At the DFT-PBE level, Ti3Co2PdGe3 [Amm2] shows a N(E) within ~0.4 eV of E_F of 0.780 states/eV per atom, a spin polarization P close to the Fermi level of -0.95 % and a max. atomic spin moment m_s of 0.403 Bohr magnetons. At the DFT-HSE06 level, a sheet of MoSSe (remark: doubtful) shows an EA of 3.6 eV. At the DFT-PBEsol level, In2CdSe2S2 [C2, #5] shows a direction-averaged hole mass m_h (harmonic mean) of 0.276 m0 and a CdIn2Se4–CdIn2S4 mixing energy (I-4 endmembers as reference) of 2.141 meV atom⁻¹. At the DFT-HSE06 level, ordered Cd0.5Zn0.5Te(110) surface [I-42d, #122] (slab thickness = 11.1 Å) shows an IP of 5.7 eV. At the vdW-DF-cx level, the V_Te^0 defect (site 4 of 4) in ordered W0.25Mo0.75Te2 [P-6m2, #187] (36 atoms per supercell) shows a theoretical maximum gap around the Fermi energy of 0.311 eV and a theoretical energy separation between the highest filled and lowest empty states of 0.311 eV. According to DFT-r2SCAN, ordered NiAl0.75In0.25 [Im-3m, #229] has a lattice parameter a of 5.874 angstrom. According to DFT-r2SCAN, a neutral Sn vacancy in spinel Zn2SnO4 [Fd-3m] (28-atom cell, from the pure elements) has a formation energy of 9.3 eV. At the DFT-r2SCAN level, GaInS2Te(010) surface [Imm2, #44] (slab thickness = 7.5 Å) shows an EA of 3.1 eV. According to r2SCAN+rVV10, a 2D sheet of tin hydride (Sn2H) (Cl substituted for the outermost H atoms) has an IP of 6.4 eV. At the DFT-PBEsol level, barium monosilicide(100) surface [Cmcm, #63] (slab thickness = 7.4 Å) shows a surface energy γ of 0.9 J/m². According to DFT (LDA), a (0001) thin film of elemental bismuth (about 8 Å thick, with tin in place of the outermost bismuth) has a N(E) within ~0.2 eV of E_F of 0.753 states/eV per atom. According to HSE06@PBE, Pb3SSeTe(11-20) surface [P3m1, #156] (slab thickness = 6.5 Å) has a theoretical energy band gap of 0.9 eV. According to DFT-PBEsol, ZnCd2S2Se(010) surface [Imm2, #44] (slab thickness = 18.2 Å) has an IP of 5.7 eV. At the DFT-r2SCAN level, a 2D sheet of ordered ZrVS1.5Se2.5 shows a workfunction of 5.7 eV. At the DFT (LDA) level, the Mn_Sc defect (site 1 of 2) in ordered Sc0.5In0.25Al0.25N [P2/m, #10] (biaxially strained by -0.5% in the ordered crystal's own (001) plane, 1 out of 8) shows a substitutional energy of 4.0 eV. According to DFT-r2SCAN, Sc3Ga2N5 [I4/mmm] has a lattice parameter a of 3.123 angstrom, a unit-cell parameter c of 21.95 angstrom, a ρ_calc of 5.342 g/cm³, an avg. NN distance r_NN of 2.160 angstrom and a mean interatomic distance between gallium and its 6 nearest neighbouring atoms of 2.195 angstrom.